With rev-vdW-DF2, we obtain for an interstitial sulfur impurity just beneath the (110) face of niobium (1.6 sulfur atoms per nm², in the most stable of the sites lying up to 2.15 Å under the surface) (remark: a host atom moved far off its site) a S height above the topmost atoms of the clean surface of -0.42 Å, a r(S–nearest Nb) of 2.31 Å and an AIM atomic charge q_S of -1.36 e.